{"compound": "Si", "space_group": "Fd-3m", "system": "interstitial Fe at the perfect screw dislocation, Burgers vector 1/2⟨110⟩, line along ⟨110⟩, core structure: glide set, reconstructed with a double period, one defect per 15.4 Å of line", "method": "r²SCAN", "Fe nearest-neighbour distance at the dislocation core (q = 0) [Å]": 2.25, "Loewdin partial charge of the iron atom at the dislocation core, for overall defect charge 0 [e]": 0.53, "m_Hirshfeld(Fe) at the dislocation core, q = 0 [μB]": 1.74, "distance of the lowest-energy site from the dislocation core centre, charge state 0 [Å]": 1.9, "percentage excess in Voronoi volume, in the pristine core, at its preferred site in charge state 0 [%]": 3.8}